Computed values

transition-state theory on optB88-vdW//r2SCAN+rVV10 gives Mo(CO)6 adsorbed on a full inhibitor layer of butylphosphonic acid (bound by BuPO3H2 → PC4H10O3* + ½ H2; 5.6 per nm²) on clean TiN(100) surface (supercell area of 1.78 nm²) (remark: not checked against measurements; with estimated vibrations) a 150 °C rate constant for desorption as the intact molecule, as log10(k/s⁻¹) of 12.8. transition-state theory on optB88-vdW//r2SCAN+rVV10 gives H2 adsorbed on amorphous HfO2 with 6.7 OH/nm² after Mo(cht)(CO)3 → Mo(cht)(CO)2* + CO (supercell area of 1.19 nm²) (remark: not checked against measurements; one patch of a glass that a learned potential made; the precursor's own reaction is doubtful; the reference surface relaxed to a lower form) a 150 °C rate constant for desorption as the intact molecule, as log10(k/s⁻¹) of 12.9, a 250 °C rate constant for desorption as the intact molecule, as log10(k/s⁻¹) of 13.0, a 350 °C rate constant for desorption as the intact molecule, as log10(k/s⁻¹) of 13.0 and a 450 °C rate constant for desorption as the intact molecule, as log10(k/s⁻¹) of 13.0.